Computed values

At the r2SCAN level, Ag3Ca3AsP2 (space group P-62c, no. 190) shows a cell volume per atom of 20.4 A^3/atom.